Computed values

r2SCAN ΔSCF on HSE06 geometries run on HfO2 with an interfacial layer of SiO2 on Si0.5Ge0.5(001) strained to match silicon, Si atom (bonded to 1 H at 1.49 Å, 2 Si at 2.37 to 2.43 Å and 1 Ge at 2.41 Å; 0.5 Å into the Si0.5Ge0.5 from the Si0.5Ge0.5/SiO2 interface at the channel's upper face) in a stack (remark: atoms' shifts narrowly missed their lab check; one small model of the interface; the alloy is an ordered stand-in; the frozen core made Si's shifts 12% too large in test molecules) finished: Si 2p core-level shift with respect to the mean binding energy in the Si0.5Ge0.5 interior = 0.20 eV
RPBE//r2SCAN+rVV10 run on mono-H-terminated Si(111), one H per top-layer Si, etch step (*Si)GeI3 + HCl(g) → *SiH + GeI3Cl(g) (HCl breaking the last Ge-Si back bond), simulation cell with a 1.15 nm² cross-section parallel to the surface (remark: not checked against measurements) finished: adsorption energy of the unreacted molecule (negative = exothermic) = 0.05 eV, energy of the separated products relative to the separated reactants = -0.64 eV, energy of the adsorbed products relative to the separated reactants, before desorption = -0.50 eV, ΔE_des of the gaseous product = -0.14 eV
ωB97M-V//r2SCAN+rVV10 run on H-covered AlN(0001) surface with (2×2) periodicity and N adatoms, reaction GaCl(g) → GaCl* (adsorption of a growth species), cell cross-section 1.00 nm² parallel to the surface (remark: not checked against measurements; a bond of the slab itself opens) finished: energy of the adsorbed system relative to the separated surface and adsorbate = -1.12 eV
rev-vdW-DF2//r2SCAN+rVV10 run on clean monoclinic ZrO2(-111) surface, etch step CF4(g) → CF3 (on 1 O) + F (on 1 Zr) (CF4 breaking its C-F bond), simulation cell with a 1.33 nm² cross-section parallel to the surface (remark: not checked against measurements) finished: adsorption energy of the unreacted molecule (negative = exothermic) = -0.24 eV, energy of the product relative to the separated reactants = -1.88 eV
LAK on r2SCAN geometries run on a-InGaZnO4, O atom (bonded to 1 In, 1 Ga and 1 Zn; 3.67 Å from the defect) at an O vacancy (charge +2; the missing O was bonded to 2 In, 1 Ga and 1 Zn; nearest metals Ga at 2.2 Å, Zn at 2.4 Å, In at 2.4 Å, In at 3.0 Å and Zn at 3.4 Å) (remark: such values missed their lab check; a learned potential made the glass; the sign means little, as η is near 1) finished: NQCC C_Q for ¹⁷O = -4.52 MHz
r2SCAN+rVV10 run on hydroxylated m-HfO2(-111) with terminal and bridging OH coverages of 2.3 and 2.3 nm⁻², C atom (bonded to 3 H and N; one of 3 alike) of intact adsorbed NMe3, surface concentration Γ = 0.76 nm⁻² finished: C-H bond length (min) = 1.09 Å, maximum bond distance r_max(C–H) = 1.10 Å, C-N bond distance = 1.48 Å, height z (z = 0 at the top heavy atom of the adsorbate-free surface) = 1.1 Å
PBE0-D3(BJ) run on gaseous AsMe2(OMe) finished: permanent dipole moment = 0.92 D, E(HOMO) = -6.66 eV, theoretical frontier orbital energy gap = 6.51 eV, zero point energy = 303.2 kJ mol⁻¹, standard absolute molar entropy, 298 K = 380 J/(mol K), harmonic wavenumber of the strongest infrared band = 1114 cm⁻¹
ωB97M-V without VV10//ωB97X-D3(BJ) run on gaseous InMeF(dmp), name: (3-dimethylaminopropyl)fluoro(methyl)indium finished: permanent dipole moment = 4.91 D
rev-vdW-DF2 run on copper adatom on a free-standing trigonal-prismatic (2H) MoTe2 monolayer (remark: the same atoms are lower as another defect; its spin or shape changed in this method; such values missed their lab check) finished: trap level Et − Ev (0/-) = 1.30 eV, trap depth Ec − Et (0/-) = -0.19 eV, defect level ε(0/-1) with respect to the vacuum level = -3.78 eV
r2SCAN+rVV10 run on a single Mn adatom on bare θ-TaN(0001), ending in Ta (remark: this method missed its lab check on barriers; the program warned about an electronic state; the slab's magnetism may be an artefact) finished: lowest hopping diffusion barrier = 0.124 eV
r2SCAN meta-GGA run on amorphous oxide with a metal composition of In:Ga:Zn = 1:3:6, O atom (neighbours Zn at 1.88 Å (which has 3 O), Zn at 1.96 Å (4 O), Zn at 2.03 Å (4 O), Zn at 2.08 Å (4 O); 2.53 Å from the defect) with the most spin in its sphere at interstitial H (charge 0; as H on metal; nearest metals Zn at 1.7 Å, Zn at 1.7 Å, Zn at 2.8 Å, Zn at 3.0 Å and Zn at 3.1 Å) (remark: a learned potential made the glass; the structure isn't a minimum in HSE06; this form is never the stable one in HSE06) finished: A_iso(¹⁷O) = -32.0 MHz, principal ¹⁷O HFCC (smallest in magnitude) = 11.0 MHz, principal ¹⁷O hyperfine coupling constant of intermediate magnitude = 11.0 MHz, ¹⁷O HFC tensor principal value of greatest magnitude = -119 MHz
HSE06 on r2SCAN geometries (VASP) run on GaSb (gallium(III) antimonide) [F-43m, #216], C substituting for Ga at the (110) antiphase boundary, net charge +1, measured from its energy on the bulk site (remark: not checked against measurements; the reference site may not be converged) finished: segregation energy at a site with 1 gallium and 3 antimony neighbours, 1.0 Å from the fault centre = -0.584 eV, site energy ΔE for 4-fold Sb coordination, 3.3 Å from the central plane of the planar defect = -0.019 eV
r2SCAN meta-GGA run on fcc Cu bicrystal boundary of Σ3 asymmetric tilt type, (771)∥(113), tilt axis [1-10] finished: minimum Cu-Cu internuclear distance = 2.42 Å
r2SCAN with semicore states run on non-crystalline Ga-Zn oxide of metal composition Ga:Zn = 1:1, O atom (bonded to 1 Ga and 3 Zn at 1.87 to 2.09 Å), defect-free quenched configuration #1 (remark: such values missed their lab check; a learned potential made the glass) finished: NQCC C_Q for ¹⁷O = -3.64 MHz
transition-state theory on rev-vdW-DF2//r2SCAN+rVV10 run on a-SiO2 with a surface OH coverage of 4.1 per nm², reaction O-H* + Ru(PhEt)(Et-chd) → O-Ru(PhEt)(Et-chd·H)* (Ru(PhEt)(Et-chd) = (1-ethyl-1,4-cyclohexadiene)(ethylbenzene)ruthenium) at a full inhibitor layer of bis(dimethylamino)dimethylsilane (bound by SiMe2(NMe2)2 + H* → SiC4H12N* + C2H7N; 2.1 per nm²), 1.45 nm² slab cell, gas phase at 10 Pa (remark: not checked against measurements; a structure isn't fully relaxed; from a constrained structure, not a true saddle; includes a rearrangement of the surface; one patch of a glass that a learned potential made; the slab has a lower form; with estimated vibrations) finished: log10 of the rate constant from the adsorbed state in s⁻¹ at 250 °C = -26.9
ωB97M-V//ωB97X-D3(BJ) run on dissociative ionization of gaseous W(CO)4(OH2) by electron impact to give W(CO)4 + H2O⁺ + 2 e⁻ (remark: not checked against measurements) finished: thermochemical onset at 0 K = 13.63 eV
r2SCAN+rVV10 run on polar orthorhombic HfO2 (space group 29) with cation-site La at 6.25% and compensating O vacancies on 1.56% of the O sublattice, (111) thin film under -2% epitaxial strain, equal biaxial, one Hf30La2O63 SQS supercell, single-domain, Cartesian 1 along the longest lattice vector of the polar cell, 3 along +P with fluorite as the zero of polarization (remark: not checked against measurements) finished: C11 = 411 GPa, C22 = 374 GPa, C33 = 381 GPa, C23 = 128 GPa, C13 = 134 GPa, C12 = 165 GPa
harmonic transition-state theory on rev-vdW-DF2 run on hydrogen loss from adsorbed CH3CH (CH3CH* → CH3C* + H*) on the Mo/Si-terminated (110) slab of tetragonal MoSi2 (remark: this method missed its lab check on barriers) finished: log10 of the forward rate constant in s⁻¹ at 200 °C = 12.4, log10 of the forward rate constant in s⁻¹ at 300 °C = 12.6, log10 of the forward rate constant in s⁻¹ at 400 °C = 12.7, log10 of the reverse reaction rate per site in s⁻¹ at unit coverages and 300 °C = 6.6
PBEsol ΔSCF on r2SCAN+rVV10 geometries run on clean (100) surface of MgO, N atom (bonded to 2 C and Zr, and to Mg of the surface; one of 3 alike) of intact adsorbed ZrCp(NMe2)3, surface concentration Γ = 0.71 nm⁻² (remark: its lab check passed, but had no case like this; a bond of the surface opens) finished: binding energy Eb of the nitrogen 1s level with respect to the vacuum level of the surface without adsorbates (calibrated to one measured line) = 402.50 eV
HSE06 hybrid DFT run on cubic indium monophosphide [F-43m, #216], vacancy on the P sublattice (V(P)), charge +2, spin 1/2, about C3v symmetry, nucleus: In with 4 P at 2.55 to 2.59 Å, 3.99 Å from the atom with the most spin, mean of 3 alike (remark: this charge is never the stable one) finished: site spin magnetisation (Voronoi-cell integration) = 0.004 electrons, Ns↑ − Ns↓ in the atom's PAW sphere = 0.001 electrons, p contribution to the site's PAW-sphere spin magnetisation = 0.003 electrons, integrated d spin density inside the atomic PAW sphere = 0.002 electrons
r2SCAN meta-GGA run on O vacancy holding one H in amorphous In-Ga oxide (In:Ga = 3:1), charge state -1, H bonded to Ga (1.55 Å), closest O 2.52 Å away from H (remark: a learned potential made the glass; this method's wavenumbers just missed their lab check) finished: largest harmonic wavenumber of the hydrogen vibrations = 1919 cm⁻¹, Bader net charge on hydrogen = -0.44 e
HSE06 hybrid DFT run on Pca2₁ ZrO2 with 3.12% Si on the cation sites, fully relaxed (zero stress), one Zr31SiO64 SQS realization, single ferroelectric domain, Voigt axes 1 ∥ long lattice vector and 3 ∥ P counted from fluorite (remark: not checked against measurements) finished: d33 piezoelectric coefficient = -2.1 pm/V, d31 piezoelectric coefficient = -6.2 pm/V, d32 piezoelectric coefficient = -2.3 pm/V, d15 piezoelectric coefficient = -7.9 pm/V, d24 piezoelectric coefficient = 9.1 pm/V, effective d33,f of a film clamped by its substrate, along c = -4.16 pm/V
HSE06 on r2SCAN+rVV10 geometries run on NaCl-type AlN with Gd substituting 25% of the cations, cell and ions relaxed to zero stress, single Al36Gd12N48 SQS cell (remark: not checked against measurements; 4f levels left out) finished: highest occupied level relative to that of the wurtzite phase, aligned at the anions = 0.54 eV, conduction-band offset relative to the wurtzite phase, aligned at the anions = -0.48 eV
CCSD(T)//ωB97X-D3(BJ) run on gas-phase dipolar dissociation e⁻ + Ir(NH2) → Ir⁺ + NH2⁻ + e⁻ (remark: not checked against measurements; a ground state's spin is unsure) finished: thermochemical onset at 0 K = 11.05 eV
PBEsol ΔSCF on r2SCAN+rVV10 geometries run on Ir(111), with a quarter layer of O in fcc hollows (2×2), surface O atom (bonded to 2 Ir, and to Si of the adsorbate; 0.5 Å above the adsorbate-free surface's top heavy atom) beside intact adsorbed SiH2, coverage 0.98 per nm² (remark: its lab check passed, but had no case like this; at best metastable, as a reacted form is lower; a bond of the surface opens) finished: O 1s core-level binding energy (CLBE, Fermi-level reference, aligned to one measured peak) = 530.00 eV
LAK on r2SCAN geometries run on non-crystalline In-Zn oxide of metal composition In:Zn = 1:5, Zn atom (bonded to 4 O; to 5 O without the defect; 2.65 Å from the defect) at interstitial H (charge -1; as a hydroxyl; nearest metals Zn at 2.4 Å, Zn at 2.5 Å, Zn at 2.5 Å, Zn at 2.6 Å and Zn at 2.7 Å) (remark: such values missed their lab check; a learned potential made the glass; metals trap two of the electrons, and in HSE06 such forms are almost never as stable as charge +1; includes a lasting rearrangement of the glass) finished: ⁶⁷Zn NQCC (C_Q) = 17.1 MHz
RPBE run on Σ17(334)[1-10] STGB in bcc Fe (remark: not checked against measurements) finished: W_sep = 3.34 J/m^2
r2SCAN with HSE06 band edges run on Si2CN4 [Aea2], P on Si's site, with the pure elements as reservoirs (remark: not checked against measurements) finished: energy of defect formation with the Fermi level at the gap centre = 2.90 eV, most stable charge state with the Fermi level at midgap = 1 e
HSE06 hybrid DFT run on sapphire (aluminum(III) oxide), defect pair of a F-on-O substitution and an interstitial H atom (F(O)–H(i)), ground-state configuration in each charge state (remark: the pair may not be bound; not checked against measurements) finished: thermodynamic transition level ε(+2/0) relative to the valence band maximum at a hydrostatic volumetric strain of -1.5% = 4.921 eV, thermodynamic transition level ε(+2/0) relative to the valence band maximum at a hydrostatic volumetric strain of +1.5% = 4.959 eV, Fermi level above EV at which the stable charge state changes between +2 and 0, for the lowest-energy defect orientation at -1% strain under uniaxial stress along [100] = 4.923 eV, Fermi level above EV at which the stable charge state changes between +2 and 0, for the lowest-energy defect orientation at +1% strain under uniaxial stress along [100] = 4.881 eV
r2SCAN+rVV10 run on OSG (SiCOH) with one methyl group per three Si atoms (modeled as Si30C10O55H30), one Ne atom, solute at rest in its lowest-energy site in one amorphous cell, centred 2.41 Å from the nearest atom of the solute-free host, minimum solute–host separation r(Ne–H) = 2.53 Å (remark: the glass is a bond-switching model) finished: guest harm. vib. freq. (highest, glass fixed) = 80 cm⁻¹, 2nd highest harmonic frequency of the guest (host atoms fixed) = 50 cm⁻¹, 3rd highest guest harmonic frequency in the frozen-host approximation = 50 cm⁻¹
PBE0-D3(BJ)//ωB97X-D3(BJ) run on gas-phase reaction e + LaCl2I → LaCl2 + I⁺ + 2e (remark: not checked against measurements; includes a large, rough spin-orbit shift) finished: thermochemical onset at 0 K = 14.20 eV
harmonic transition-state theory on r2SCAN+rVV10//rev-vdW-DF2 run on surface reaction Mo(NH3)F2(ads) → Mo(NH3)F(ads) + F(ads) on the Mo/N-terminated (001) plane of β-Mo2N (remark: the same calculation in rev-vdW-DF2 missed its lab check on barriers) finished: log10 of the forward rate constant in s⁻¹ at 200 °C = 3.9, log10 of the forward rate constant in s⁻¹ at 300 °C = 5.4, log10 of the forward rate constant in s⁻¹ at 400 °C = 6.5, log10 of the reverse reaction rate per site in s⁻¹ at unit coverages and 300 °C = 10.1